First-principles data

At the hybrid DFT (HSE06) level, interstitial-type O defect near the boundary of non-crystalline HfO₂ on non-crystalline In₂O₃ (2.5 Å from interface 1 in a-HfO₂, coordinated by 2 Hf and 1 O in the +2 charge state and by 3 Hf in the -2 charge state) (remark: one site in one model; includes a wider rearrangement of the stack; the defect moves or rebonds away from this site; not converged with the cell's size; its depth differs with its charge; this method missed its lab check) shows a transition level above valence band of amorphous In2O3 (+2/-2) of 1.01 eV, a transition level below conduction band of amorphous In2O3 (+2/-2) of 1.02 eV, a transition level above valence band of amorphous HfO2 (+2/-2) of 1.29 eV and a transition level below conduction band of amorphous HfO2 (+2/-2) of 4.26 eV.